DFT results

compound  space group  case  method  result
FeRh₂Pt  No. 123  -  r²SCAN  density of states within about 0.4 eV of the Fermi level 0.722 states/eV per atom; spin polarisation near the Fermi level 7.83 %; largest spin moment on one atom 3.449 μB
Cu3SbSe4  I-42m  As substituting for Cu (site 1 of 2), 1 in 12  r²SCAN  density of states within about 0.4 eV of the Fermi level 0.386 states/eV per atom